We ran r²SCAN on alpha-AlF₃ and found that its theoretical direct gap Eg^dir is 9.08 eV. As measured, it has a band gap of 11.0 eV (approximate value). When CaNiPb [#62] is calculated with r²SCAN, the density is 7.75 g/cm³, the E_hull (compound itself excluded from the hull) is 96 meV atom⁻¹, the atomisation energy per atom is 3.53 eV/atom and the D(EF) is 0.56 per eV per atom. We ran HSEsol on BCuS₃Zn [#9] and found that its theoretical direct gap Eg^dir is 3.10 eV. We ran HSE on AsCsF₆ [#166] and found that its theoretical band gap is 8.24 eV.